Calculated properties

| Crystal | Theory | Remark | Base-10 logarithm of the per-site forward rate constant in s⁻¹ at 200 °C and unit coverages | Base-10 logarithm of the per-site forward rate constant in s⁻¹ at 300 °C and unit coverages | Base-10 logarithm of the per-site forward rate constant in s⁻¹ at 400 °C and unit coverages |
|---|---|---|---|---|---|
| the reaction AlCl* + H* → Al* + HCl* on Mo(321) | harmonic transition-state theory on r2SCAN+rVV10//rev-vdW-DF2 | the same calculation in rev-vdW-DF2 missed its lab check on barriers; no saddle, and the path may rise further | -13.0 | -8.2 | -4.8 |